With VASP (rev-vdW-DF2), we obtain for SiO2 in the SSZ-35 (STF) framework at 1 bar and 320 K (N2 containing 5% Cl2, depressurized to 0.02 bar) a working capacity of 0.308 mmol/g.